Calculated properties

[r2SCAN + Boltzmann transport with a constant mean free path] Zr5Pd9P7 (Amm2), r2SCAN-optimized geometry with lattice parameters a < c < b (remark: not checked against measurements): transverse orbital magnetoresistance Δρ/ρ (averaged over three axes, with field times mean free path at 100 T nm) = 3.1 %, transverse orbital magnetoresistance Δρ/ρ (averaged over three axes, with field times mean free path at 1000 T nm) = 68 %, longitudinal orbital magnetoresistance Δρ/ρ (averaged over three axes, with field times mean free path at 100 T nm) = 1.4 %, longitudinal orbital magnetoresistance Δρ/ρ (averaged over three axes, with field times mean free path at 1000 T nm) = 23 %
[r2SCAN + Boltzmann transport with a constant mean free path] Y2Ir3Ge5 (Ibam), at the r2SCAN equilibrium geometry, lattice constants ordered c < a < b (remark: not checked against measurements): transverse orbital magnetoresistance Δρ/ρ (averaged over three axes, with field times mean free path at 100 T nm) = 4.2 %, transverse orbital magnetoresistance Δρ/ρ (averaged over three axes, with field times mean free path at 1000 T nm) = 88 %, longitudinal orbital magnetoresistance Δρ/ρ (averaged over three axes, with field times mean free path at 100 T nm) = 2.0 %, longitudinal orbital magnetoresistance Δρ/ρ (averaged over three axes, with field times mean free path at 1000 T nm) = 25 %
[r2SCAN + Boltzmann transport with a constant mean free path] Sc3RuC4 (C2/m), r2SCAN structure, axes b < c < a (remark: not checked against measurements): transverse orbital magnetoresistance Δρ/ρ (averaged over three axes, with field times mean free path at 100 T nm) = 1.9 %, transverse orbital magnetoresistance Δρ/ρ (averaged over three axes, with field times mean free path at 1000 T nm) = 55 %, longitudinal orbital magnetoresistance Δρ/ρ (averaged over three axes, with field times mean free path at 100 T nm) = 0.89 %, longitudinal orbital magnetoresistance Δρ/ρ (averaged over three axes, with field times mean free path at 1000 T nm) = 16 %
[PBEsol + Boltzmann transport with a constant mean free path] CuAl2-type Mo2B, crystal structure from r2SCAN (remark: not checked against measurements; the lattice has imaginary phonons at 295 K in one or more functionals): transverse orbital magnetoresistance Δρ/ρ (averaged over three axes, with field times mean free path at 100 T nm) = 1.9 %, transverse orbital magnetoresistance Δρ/ρ (averaged over three axes, with field times mean free path at 1000 T nm) = 44 %, longitudinal orbital magnetoresistance Δρ/ρ (averaged over three axes, with field times mean free path at 100 T nm) = 0.84 %, longitudinal orbital magnetoresistance Δρ/ρ (averaged over three axes, with field times mean free path at 1000 T nm) = 17 %
[r2SCAN + spin-orbit coupling + Boltzmann transport with a constant mean free path] D019 MoRh3 (P63/mmc), r2SCAN structure (remark: not checked against measurements): transverse orbital magnetoresistance Δρ/ρ (averaged over three axes, with field times mean free path at 100 T nm) = 1.2 %, transverse orbital magnetoresistance Δρ/ρ (averaged over three axes, with field times mean free path at 1000 T nm) = 37 %, longitudinal orbital magnetoresistance Δρ/ρ (averaged over three axes, with field times mean free path at 100 T nm) = 0.30 %, longitudinal orbital magnetoresistance Δρ/ρ (averaged over three axes, with field times mean free path at 1000 T nm) = 6.1 %
[PBEsol + Boltzmann transport with a constant mean free path] Nb4AlC3 MAX phase, crystal structure from r2SCAN (remark: not checked against measurements): transverse orbital magnetoresistance Δρ/ρ (averaged over three axes, with field times mean free path at 100 T nm) = 1.6 %, transverse orbital magnetoresistance Δρ/ρ (averaged over three axes, with field times mean free path at 1000 T nm) = 45 %, longitudinal orbital magnetoresistance Δρ/ρ (averaged over three axes, with field times mean free path at 100 T nm) = 0.72 %, longitudinal orbital magnetoresistance Δρ/ρ (averaged over three axes, with field times mean free path at 1000 T nm) = 9.1 %
[LAK + Boltzmann transport with a constant mean free path] YNi4B (P6/mmm), crystal structure from r2SCAN (remark: not checked against measurements): transverse orbital magnetoresistance Δρ/ρ (averaged over three axes, with field times mean free path at 100 T nm) = 2.9 %, transverse orbital magnetoresistance Δρ/ρ (averaged over three axes, with field times mean free path at 1000 T nm) = 54 %, longitudinal orbital magnetoresistance Δρ/ρ (averaged over three axes, with field times mean free path at 100 T nm) = 1.6 %, longitudinal orbital magnetoresistance Δρ/ρ (averaged over three axes, with field times mean free path at 1000 T nm) = 26 %
[HSE06 + Boltzmann transport with a constant mean free path] Ta3Ru5B2 (P4/mbm), crystal structure from r2SCAN (remark: not checked against measurements): transverse orbital magnetoresistance Δρ/ρ (averaged over three axes, with field times mean free path at 100 T nm) = 0.22 %, transverse orbital magnetoresistance Δρ/ρ (averaged over three axes, with field times mean free path at 1000 T nm) = 14 %, longitudinal orbital magnetoresistance Δρ/ρ (averaged over three axes, with field times mean free path at 100 T nm) = 0.33 %, longitudinal orbital magnetoresistance Δρ/ρ (averaged over three axes, with field times mean free path at 1000 T nm) = 27 %
[PBEsol + Boltzmann transport with a constant mean free path] WNiP2 (P63/mmc), r2SCAN structure (remark: not checked against measurements): transverse orbital magnetoresistance Δρ/ρ (averaged over three axes, with field times mean free path at 100 T nm) = 1.1 %, transverse orbital magnetoresistance Δρ/ρ (averaged over three axes, with field times mean free path at 1000 T nm) = 56 %, longitudinal orbital magnetoresistance Δρ/ρ (averaged over three axes, with field times mean free path at 100 T nm) = 0.52 %, longitudinal orbital magnetoresistance Δρ/ρ (averaged over three axes, with field times mean free path at 1000 T nm) = 14 %
[r2SCAN + Boltzmann transport with a constant mean free path] MoSi2-type Zr2Pd, crystal structure from r2SCAN (remark: not checked against measurements): transverse orbital magnetoresistance Δρ/ρ (averaged over three axes, with field times mean free path at 100 T nm) = 0.64 %, transverse orbital magnetoresistance Δρ/ρ (averaged over three axes, with field times mean free path at 1000 T nm) = 24 %, longitudinal orbital magnetoresistance Δρ/ρ (averaged over three axes, with field times mean free path at 100 T nm) = 0.32 %, longitudinal orbital magnetoresistance Δρ/ρ (averaged over three axes, with field times mean free path at 1000 T nm) = 13 %
[PBEsol + Boltzmann transport with a constant mean free path] Li2Ta3N5 (C2/m), r2SCAN structure, axes b < c < a (remark: not checked against measurements): transverse orbital magnetoresistance Δρ/ρ (averaged over three axes, with field times mean free path at 100 T nm) = 2.4 %, transverse orbital magnetoresistance Δρ/ρ (averaged over three axes, with field times mean free path at 1000 T nm) = 52 %, longitudinal orbital magnetoresistance Δρ/ρ (averaged over three axes, with field times mean free path at 100 T nm) = 0.69 %, longitudinal orbital magnetoresistance Δρ/ρ (averaged over three axes, with field times mean free path at 1000 T nm) = 14 %
[r2SCAN + Boltzmann transport with a constant mean free path] MgIn3 (Pm-3m), crystal structure from r2SCAN (remark: not checked against measurements): transverse orbital magnetoresistance Δρ/ρ (averaged over three axes, with field times mean free path at 100 T nm) = 1.7 %, transverse orbital magnetoresistance Δρ/ρ (averaged over three axes, with field times mean free path at 1000 T nm) = 42 %, longitudinal orbital magnetoresistance Δρ/ρ (averaged over three axes, with field times mean free path at 100 T nm) = 0.77 %, longitudinal orbital magnetoresistance Δρ/ρ (averaged over three axes, with field times mean free path at 1000 T nm) = 14 %
[r2SCAN + Boltzmann transport with a constant mean free path] Zr5Rh2In4 (Pbam), r2SCAN structure, axes c < a < b (remark: not checked against measurements): transverse orbital magnetoresistance Δρ/ρ (averaged over three axes, with field times mean free path at 100 T nm) = 5.4 %, transverse orbital magnetoresistance Δρ/ρ (averaged over three axes, with field times mean free path at 1000 T nm) = 130 %, longitudinal orbital magnetoresistance Δρ/ρ (averaged over three axes, with field times mean free path at 100 T nm) = 2.1 %, longitudinal orbital magnetoresistance Δρ/ρ (averaged over three axes, with field times mean free path at 1000 T nm) = 24 %
[LAK + Boltzmann transport with a constant mean free path] NbGa3 (I4/mmm), crystal structure from r2SCAN (remark: not checked against measurements): transverse orbital magnetoresistance Δρ/ρ (averaged over three axes, with field times mean free path at 100 T nm) = 3.5 %, transverse orbital magnetoresistance Δρ/ρ (averaged over three axes, with field times mean free path at 1000 T nm) = 84 %, longitudinal orbital magnetoresistance Δρ/ρ (averaged over three axes, with field times mean free path at 100 T nm) = 0.83 %, longitudinal orbital magnetoresistance Δρ/ρ (averaged over three axes, with field times mean free path at 1000 T nm) = 7.4 %
[HSE06 + Boltzmann transport with a constant mean free path] B2 LaAg, crystal structure from r2SCAN (remark: not checked against measurements; the lattice has imaginary phonons at 295 K in one or more functionals): transverse orbital magnetoresistance Δρ/ρ (averaged over three axes, with field times mean free path at 100 T nm) = 0.29 %, transverse orbital magnetoresistance Δρ/ρ (averaged over three axes, with field times mean free path at 1000 T nm) = 17 %, longitudinal orbital magnetoresistance Δρ/ρ (averaged over three axes, with field times mean free path at 100 T nm) = 0.085 %, longitudinal orbital magnetoresistance Δρ/ρ (averaged over three axes, with field times mean free path at 1000 T nm) = 2.6 %
[r2SCAN + spin-orbit coupling + Boltzmann transport with a constant mean free path] Pd5AgP (P4/mmm), r2SCAN structure (remark: not checked against measurements): transverse orbital magnetoresistance Δρ/ρ (averaged over three axes, with field times mean free path at 100 T nm) = 1.3 %, transverse orbital magnetoresistance Δρ/ρ (averaged over three axes, with field times mean free path at 1000 T nm) = 54 %, longitudinal orbital magnetoresistance Δρ/ρ (averaged over three axes, with field times mean free path at 100 T nm) = 0.34 %, longitudinal orbital magnetoresistance Δρ/ρ (averaged over three axes, with field times mean free path at 1000 T nm) = 8.5 %